InIrCa2O6 (C2/m)
functional: DFT (LDA)
remark: doubtful: it includes the strain energy of another functional's geometry
formation enthalpy: -2.3 eV/atom